rev-vdW-DF2 predicts that an ordered monolayer of the phosphonic acid C18H39O3P (R-PO(OH)2 → RPO3H* + ½ H2, R = octadecyl) on unmodified silver (111) (molecules packed at 4.63 per nm², 1 to a cell) (remark: this kind of calculation missed its lab check; such changes were mostly too negative) has a work function shift ΔΦ on coating of -0.81 eV.

r2SCAN+rVV10 gives polar orthorhombic (Pca21) ZrO2 with Sr on 3.12% of the cation sites and compensating vacancies on 1.56% of the O sites ((111) film at +1% biaxial strain, one quasi-random Zr31SrO63 cell) an average Bader charge of Sr of 1.59 e, an average Bader charge of Zr of 2.69 e and an average Bader charge of O of -1.35 e.

B2GP-PLYP-D3(BJ)//ωB97X-D3(BJ) predicts that the gas-phase dissociative ionization e⁻ + Ge(OH)(OiPr) → Ge(OH) + OiPr⁺ (rearranged) + 2 e⁻ (remark: not checked against measurements) has a thermodynamic threshold energy at 0 K of 9.73 eV.

r2SCAN+rVV10 predicts that a C atom (in a molecule with no bond to the surface; bonded to 3 H and C; 0.7 Å below the adsorbate-free surface's top heavy atom; one of 2 alike) of intact adsorbed (3-aminopropyl)triethoxysilane on a-SiO2 (4.1 OH/nm²) (surface coverage 0.69 nm⁻²) (remark: one small patch, and a learned potential made the glass; the surface is metastable, as it has a lower form) has a C-H bond distance of 1.09 Å and a bonded C–C distance of 1.51 Å.